First-principles data

At the transition-state theory on r²SCAN+rVV10 level, the reaction C3H9Si* + H2O → C3H10OSi + H* at a full inhibitor layer of (dimethylamino)trimethylsilane (bound by SiMe3(NMe2) + H* → SiC3H9* + C2H7N; 0.7 per nm²) on amorphous SiO2 with a methylated surface, used as a model of SiOCH, having 2.8 Si-CH3 and 1.4 OH per square nanometer (1.45 nm² cell, gas at 10 Pa) (remark: this method missed its lab check on layers' densities and losses; one patch of a glass that a learned potential made; the slab may have a lower form) shows an Arrhenius activation energy of the reaction from the adsorbed state at 250 °C of 1.40 eV, a log₁₀ of the Arrhenius prefactor for the surface reaction starting from the adsorbed state, in s⁻¹, at 250 °C of 9.8, a log10 of the first-order rate constant for reaction of the adsorbed species, in s⁻¹, at 250 °C of -3.7, a decadic logarithm of the reverse reaction rate constant, k in s⁻¹, at 250 °C of -3.1, an Arrhenius activation energy for product desorption into the gas phase at 250 °C of 0.79 eV and a log10(A_des / s⁻¹) for the gaseous product at 250 °C of 17.6.
At the transition-state theory on optB88-vdW//r²SCAN+rVV10 level, the reaction [C4H9O3P]H* + Ru(EtCp)2 → [C4H9O3P]Ru(EtCp)* + EtCpH (Ru(EtCp)2 = bis(ethylcyclopentadienyl)ruthenium) at a full inhibitor layer of butylphosphonic acid (bound by BuPO3H2 → PC4H10O3* + ½ H2; 5.6 per nm²), less one molecule per cell, on clean TiN (100) facet (1.78 nm² cell, gas at 10 Pa) (remark: not checked against measurements; from a constrained structure, not a true saddle; with estimated vibrations) shows an Arrhenius activation energy of the reaction from the adsorbed state at 250 °C of 6.56 eV, a log10 of the first-order rate constant for reaction of the adsorbed species, in s⁻¹, at 250 °C of -49.7 and a lg of the reactive collision probability at the surface at 250 °C of -61.3.
According to transition-state theory on HSE06-D3(BJ)//r²SCAN+rVV10, the reaction [C4H11O3Si]* + Ru(tmm)(CO)3 → [C4H11O3Si]Ru(tmm)(CO)2* + CO (Ru(tmm)(CO)3 = tricarbonyl(trimethylenemethane)ruthenium) at a full inhibitor layer of butyltrihydroxysilane (bound by Si(nBu)(OH)3 + NH2* → SiC4H11O3* + NH3; 3.4 per nm²) on a-Si3N4 with an areal density of 4.3 per nm² for NH2 and 4.3 per nm² for NH (1.16 nm² cell, gas at 10 Pa) (remark: not checked against measurements; its edge-sharing tetrahedra may be unusually reactive; one patch of a glass that a learned potential made; the slab has a lower form; with estimated vibrations) has an Arrhenius activation energy of the reaction from the adsorbed state at 250 °C of 2.24 eV, a log10 of the first-order rate constant for reaction of the adsorbed species, in s⁻¹, at 250 °C of -8.1, a decadic logarithm of the reverse reaction rate constant, k in s⁻¹, at 250 °C of 8.9 and a lg of the reactive collision probability at the surface at 250 °C of -21.6.
At the transition-state theory on r²SCAN+rVV10 level, the reaction Ru(EtCp)2 → C14H17Ru* + H* (by C-H scission; Ru(EtCp)2 = bis(ethylcyclopentadienyl)ruthenium) on bare Ru(0001) (1.01 nm² cell, gas at 10 Pa) (remark: this method missed its lab check on sticking probabilities; a higher saddle may lie on the way; crowded by its periodic images; the adsorbed molecule has a nearly broken bond) shows an Arrhenius activation energy of the reaction from the adsorbed state at 250 °C of 0.17 eV, a log₁₀ of the Arrhenius prefactor for the surface reaction starting from the adsorbed state, in s⁻¹, at 250 °C of 13.0 and a log10 of the first-order rate constant for reaction of the adsorbed species, in s⁻¹, at 250 °C of 11.3.
According to transition-state theory on r²SCAN+rVV10, the reaction [C6H13S]* + HfCl4 → Cl* + [C6H13S]HfCl3 at a full inhibitor layer of hexanethiol (bound by HexSH → C6H13S* + ½ H2; 6.1 per nm²) on clean (110) facet of W (1.48 nm² cell, gas at 10 Pa) (remark: not checked against measurements; a higher saddle may lie on the way; an unconfirmed saddle; with estimated vibrations) has an Arrhenius activation energy of the reaction from the adsorbed state at 250 °C of 2.23 eV, a log₁₀ of the Arrhenius prefactor for the surface reaction starting from the adsorbed state, in s⁻¹, at 250 °C of 11.8, a log10 of the first-order rate constant for reaction of the adsorbed species, in s⁻¹, at 250 °C of -9.7 and a lg of the reactive collision probability at the surface at 250 °C of -24.6.
According to transition-state theory on r²SCAN+rVV10, the reaction Hf(OtBu)4 → C16H35HfO4* + H* (by C-H scission; Hf(OtBu)4 = tetrakis(tert-butoxo)hafnium) at a full inhibitor layer of pyridine (bound by pyridine → C5H4N* + ½ H2; 4.7 per nm²) on clean (111) facet of Cu (1.48 nm² cell, gas at 10 Pa) (remark: not checked against measurements; a higher saddle may lie on the way; the inhibitors move aside, over an unknown barrier; with estimated vibrations) has an Arrhenius activation energy of the reaction from the adsorbed state at 250 °C of 3.03 eV, a log₁₀ of the Arrhenius prefactor for the surface reaction starting from the adsorbed state, in s⁻¹, at 250 °C of 11.6, a log10 of the first-order rate constant for reaction of the adsorbed species, in s⁻¹, at 250 °C of -17.6, a decadic logarithm of the reverse reaction rate constant, k in s⁻¹, at 250 °C of 9.7 and a lg of the reactive collision probability at the surface at 250 °C of -31.1.
At the transition-state theory on r²SCAN+rVV10 level, the reaction O-H* + SnCl4 → O-SnCl3* + HCl on a-Al2O3 (7.2 OH/nm²) (1.11 nm² cell, gas at 10 Pa) (remark: this method missed its lab check on sticking probabilities; one patch of a glass that a learned potential made; other bonds change too; the products lie above the transition state; the slab has a lower form) shows an Arrhenius activation energy of the reaction from the adsorbed state at 250 °C of 0.47 eV, a log₁₀ of the Arrhenius prefactor for the surface reaction starting from the adsorbed state, in s⁻¹, at 250 °C of 11.5, a log10 of the first-order rate constant for reaction of the adsorbed species, in s⁻¹, at 250 °C of 7.0 and a lg of the reactive collision probability at the surface at 250 °C of 0.0.
According to transition-state theory on rev-vdW-DF2//r²SCAN+rVV10, the reaction O-H* + HfI4 → O-HfI3* + HI at a full inhibitor layer of trimethoxy(propyl)silane (bound by Si(nPr)(OMe)3 + H* → SiC5H13O2* + CH4O; 2.5 per nm²), less one molecule per cell, on a-HfO2 (6.7 OH/nm²) (1.19 nm² cell, gas at 10 Pa) (remark: not checked against measurements; from a constrained structure, not a true saddle; one patch of a glass that a learned potential made; the constraint may raise the top; the true top may be higher; with estimated vibrations) has an Arrhenius activation energy of the reaction from the adsorbed state at 250 °C of 1.04 eV, a log10 of the first-order rate constant for reaction of the adsorbed species, in s⁻¹, at 250 °C of 3.1 and a lg of the reactive collision probability at the surface at 250 °C of -4.4.
At the transition-state theory on r²SCAN+rVV10 level, the reaction C5H13O2Si* + H2O → C5H14O2Si + OH* at a full inhibitor layer of trimethoxy(propyl)silane (bound by Si(nPr)(OMe)3 → SiC5H13O2* + CH2O* + ½ H2; 2.0 per nm²) on clean (110) facet of Mo (1.54 nm² cell, gas at 10 Pa) (remark: this method missed its lab check on layers' densities and losses; the saddle may be that of another motion) shows an Arrhenius activation energy of the reaction from the adsorbed state at 250 °C of 0.47 eV, a log₁₀ of the Arrhenius prefactor for the surface reaction starting from the adsorbed state, in s⁻¹, at 250 °C of 13.4, a log10 of the first-order rate constant for reaction of the adsorbed species, in s⁻¹, at 250 °C of 8.9 and a lg of the reactive collision probability at the surface at 250 °C of -2.7.